SiO2 (P6322): calculated and measured properties

Lattice constant a. In the lab it is 5.01 Å (β-tridymite (intermediate)) and 5.05 Å (LHP tridymite, high-temperature phase, listed with 400 C). Calculations give 5.064 Å with PBEsol, 5.079 Å with HSE06, 5.036 Å with r2SCAN and 5.11 Å with PBE.

Lattice constant c. Measurements give 8.25 Å (tridymite, hexagonal P6322, high-temperature form, exists 350-465 C). Calculations give 8.553 Å with HSE06, 8.565 Å with r2SCAN, 8.602 Å with PBEsol and 8.629 Å with PBE.